Computed values

[HSE (33% exact exchange) defect energies in mass action] SnSe with 40% SnS, doped with 10^20.3 cm⁻³ Na, grown at 600 °C with anion share 0.9: log10 of the hole concentration in cm⁻³ = 20.29, solid solubility as log10(atoms/cm³) = 19.95, dopant chemical potential relative to saturation = 0.148 eV
[our DFT code (r²SCAN)] Cu2O grown at 450 °C (anion share 0.4) with N at a doping level of 10^18 cm⁻³: log10 of the hole concentration in cm⁻³ = 18.70, dopant chemical potential relative to saturation = 0.567 eV
[our DFT code (r²SCAN)] SnSe grown at 700 °C with anion share 1, incorporating 35% SnS and 10^18.2 sodium atoms per cm³: log10 of the hole concentration in cm⁻³ = 20.40, solid solubility as log10(atoms/cm³) = 20.69, dopant chemical potential relative to saturation = -0.598 eV
[our DFT code (r²SCAN)] B-doped diamond (C) with a dopant concentration of 10^18 cm⁻³, annealed at 700 °C after growth at 1700 °C and a hydrogen pressure of 10^−1 bar (remark: hydrogen from H2 or its compound with the anion, whichever gives it the lower chemical potential): log10 of the hole concentration in cm⁻³ = 16.81, solid solubility as log10(atoms/cm³) = 20.28, dopant chemical potential relative to saturation = -1.81 eV
[our DFT code (r²SCAN)] MoSe2 grown at 1100 °C (anion share 0.7) with Nb at a doping level of 10^20.51 cm⁻³: log10 of the hole concentration in cm⁻³ = 20.51, acceptor level EA = 0.0840 eV, solid solubility as log10(atoms/cm³) = 21.01, dopant chemical potential relative to saturation = -0.333 eV
[VASP (PBEsol with hybrid band edges)] zinc-doped GaAs with a dopant concentration of 10^19.3 cm⁻³, annealed at 550 °C after growth at 720 °C, an anion share of 0.9 and a hydrogen partial pressure of 10^−1 bar: log10 of the hole concentration in cm⁻³ = 19.29, acceptor level EA = 0.0223 eV, solid solubility as log10(atoms/cm³) = 19.91, dopant chemical potential relative to saturation = -0.251 eV
[VASP (PBEsol)] crystal of BAs grown under hydrogen at 10^0 bar, anion share 1 and a temperature of 900 °C, with beryllium doping of 10^19.05 per cm³: log10 of the hole concentration in cm⁻³ = 19.05, acceptor level EA = 0.0454 eV, solid solubility as log10(atoms/cm³) = 19.87, dopant chemical potential relative to saturation = -0.366 eV
[VASP (PBEsol with hybrid band edges)] ZnTe grown at 1000 °C with anion share 0.1, incorporating 10% CdTe and 10^20.1 arsenic atoms per cm³: log10 of the hole concentration in cm⁻³ = 19.79, acceptor level EA = 0.0519 eV, log10 of the number of compensating elementary charges per cm³ = 19.78, dopant chemical potential relative to saturation = 0.181 eV
[VASP (PBEsol with hybrid band edges)] GaSe, doped with 10^16.55 cm⁻³ Cd, grown at 900 °C with anion share 1: log10 of the hole concentration in cm⁻³ = 15.30, log10 of the number of compensating elementary charges per cm³ = 16.55, dopant chemical potential relative to saturation = -0.510 eV
[our DFT code (r²SCAN)] 4H-SiC, doped with 10^17.4 cm⁻³ Ga, grown at 1525 °C with anion share 1: log10 of the hole concentration in cm⁻³ = 16.87, dopant chemical potential relative to saturation = -0.962 eV
[VASP (PBEsol)] GaP grown at 900 °C (anion share 0) with Mg at a doping level of 10^17 cm⁻³: log10 of the hole concentration in cm⁻³ = 16.98, dopant chemical potential relative to saturation = -0.518 eV
[VASP (PBEsol with hybrid band edges)] MoS2, doped with 10^20.67 cm⁻³ Nb, grown at 1100 °C with anion share 0.95: log10 of the hole concentration in cm⁻³ = 20.67, dopant chemical potential relative to saturation = 0.108 eV
[our DFT code (r²SCAN)] ZnSe grown at 700 °C (anion share 1) with Li at a doping level of 10^17 cm⁻³: log10 of the hole concentration in cm⁻³ = 17.16, solid solubility as log10(atoms/cm³) = 19.89, dopant chemical potential relative to saturation = -0.984 eV
[our DFT code (r²SCAN)] WSe2 grown at 600 °C (anion share 0.1) with Nb at a doping level of 10^18 cm⁻³: log10 of the hole concentration in cm⁻³ = 17.76, acceptor level EA = 0.0823 eV, dopant chemical potential relative to saturation = -0.962 eV
[VASP (PBEsol)] crystal of SnSe grown under hydrogen at 10^0 bar, anion share 1 and a temperature of 700 °C, with sodium doping of 10^19.6 per cm³: log10 of the hole concentration in cm⁻³ = 20.50, acceptor level EA = 0.00147 eV, log10 of the number of compensating elementary charges per cm³ = 15.82, dopant chemical potential relative to saturation = -0.412 eV
[VASP (PBEsol)] Si, doped with 10^17.5 cm⁻³ Ga, grown at 1100 °C: log10 of the hole concentration in cm⁻³ = 17.45, acceptor level EA = 0.0362 eV, log10 of the number of compensating elementary charges per cm³ = 12.24
[VASP (PBEsol with hybrid band edges)] BP grown at 1100 °C (anion share 1) with Be at a doping level of 10^18.2 cm⁻³: log10 of the hole concentration in cm⁻³ = 17.96, acceptor level EA = 0.0792 eV, log10 of the number of compensating elementary charges per cm³ = 15.81, dopant chemical potential relative to saturation = -0.0426 eV
[our DFT code (r²SCAN)] InAs with 47% GaAs, doped with 10^18.55 cm⁻³ Be, grown at 900 °C with anion share 0.7: log10 of the hole concentration in cm⁻³ = 18.55, acceptor level EA = 0.0173 eV, dopant chemical potential relative to saturation = -0.672 eV
[VASP (PBEsol)] GaSb, doped with 10^19.2 cm⁻³ Be, grown at 500 °C with anion share 0.8 and 10^−1 bar of hydrogen, annealed at 400 °C: log10 of the hole concentration in cm⁻³ = 19.24, acceptor level EA = 0.0100 eV, solid solubility as log10(atoms/cm³) = 20.32, dopant chemical potential relative to saturation = -0.441 eV
[VASP (PBEsol with hybrid band edges)] zinc-doped InAs containing 47 mol% GaAs, with a dopant concentration of 10^19.3 cm⁻³, after growth in 10^−1 bar of hydrogen at 600 °C and anion share 0.9 followed by annealing at 400 °C: log10 of the hole concentration in cm⁻³ = 19.29, acceptor level EA = 0.0190 eV, log10 of the number of compensating elementary charges per cm³ = 17.67, solid solubility as log10(atoms/cm³) = 19.50, dopant chemical potential relative to saturation = -0.0651 eV
[VASP (PBEsol with hybrid band edges)] GaAs, doped with 10^17 cm⁻³ Be, grown at 1000 °C with anion share 0.6: log10 of the hole concentration in cm⁻³ = 16.96, acceptor level EA = 0.0202 eV, dopant chemical potential relative to saturation = -1.65 eV
[HSE (33% exact exchange) defect energies in mass action] GaAs grown at 1000 °C with anion share 0.58, incorporating 16% GaP and 10^18.8 beryllium atoms per cm³: log10 of the hole concentration in cm⁻³ = 18.77, solid solubility as log10(atoms/cm³) = 20.22, dopant chemical potential relative to saturation = -0.699 eV
[HSE (33% exact exchange) defect energies in mass action] zinc-doped GaSb with a dopant concentration of 10^19.51 cm⁻³, annealed at 400 °C after growth at 400 °C, an anion share of 0.65 and a hydrogen partial pressure of 10^−1 bar: log10 of the hole concentration in cm⁻³ = 19.51, log10 of the number of compensating elementary charges per cm³ = 12.89, solid solubility as log10(atoms/cm³) = 20.28, dopant chemical potential relative to saturation = -0.320 eV
[VASP (PBEsol with hybrid band edges)] 4H-SiC, doped with 10^20.7 cm⁻³ Al, grown at 2200 °C with anion share 1: log10 of the hole concentration in cm⁻³ = 18.47, log10 of the number of compensating elementary charges per cm³ = 19.11, dopant chemical potential relative to saturation = 0.278 eV
[VASP (PBEsol with hybrid band edges)] CuBr with 30% CuI, doped with 10^16 cm⁻³ Li, grown at 350 °C with anion share 0.7: log10 of the hole concentration in cm⁻³ = 17.22, acceptor level EA = 0.212 eV, log10 of the number of compensating elementary charges per cm³ = 19.14, dopant chemical potential relative to saturation = -0.727 eV
[VASP (PBEsol with hybrid band edges)] silicon containing 10^20 boron atoms per cm³ as grown in a 10^−4 bar hydrogen ambient at 900 °C: log10 of the hole concentration in cm⁻³ = 20.00, acceptor level EA = 0.0274 eV, dopant chemical potential relative to saturation = 0.306 eV
[our DFT code (r²SCAN)] sample of SnSe grown at 400 °C (anion share 1) with 10^18 Na and 10^18.4 Pb dopant atoms per cubic centimeter: log10 of the hole concentration in cm⁻³ = 19.73, acceptor level EA = 0.00104 eV, log10 of the number of compensating elementary charges per cm³ = 12.14, solid solubility as log10(atoms/cm³) = 20.18, dopant chemical potential relative to saturation = -0.364 eV
[our DFT code (r²SCAN)] GaSb, doped with 10^16.2 cm⁻³ Mg, grown at 700 °C with anion share 0: log10 of the hole concentration in cm⁻³ = 19.81, acceptor level EA = 0.0102 eV, log10 of the number of compensating elementary charges per cm³ = 13.35, dopant chemical potential relative to saturation = -0.675 eV
[our DFT code (r²SCAN)] WS2, doped with 10^20.4 cm⁻³ Ta, grown at 600 °C with anion share 0.3: log10 of the hole concentration in cm⁻³ = 20.40, dopant chemical potential relative to saturation = -0.0164 eV
[our DFT code (r²SCAN)] 4H-SiC, doped with 10^20.7 cm⁻³ Al and 10^19.8 cm⁻³ Ge, grown at 1525 °C with anion share 1: log10 of the hole concentration in cm⁻³ = 20.70, acceptor level EA = 0.160 eV, solid solubility as log10(atoms/cm³) = 19.96, dopant chemical potential relative to saturation = 0.592 eV
[VASP (PBEsol)] tantalum-doped WS2 containing 5 mol% MoS2, with a dopant concentration of 10^20.6 cm⁻³, after growth in 10^−4 bar of hydrogen at 1100 °C and anion share 0.7 followed by annealing at 675 °C (remark: hydrogen from H2 or its compound with the anion, whichever gives it the lower chemical potential): log10 of the hole concentration in cm⁻³ = 20.60, acceptor level EA = 0.109 eV, dopant chemical potential relative to saturation = -0.305 eV
[our DFT code (r²SCAN)] SnS grown at 400 °C (anion share 0.7) with Na at a doping level of 10^18.6 cm⁻³: log10 of the hole concentration in cm⁻³ = 19.57, acceptor level EA = 0.00141 eV, dopant chemical potential relative to saturation = -0.392 eV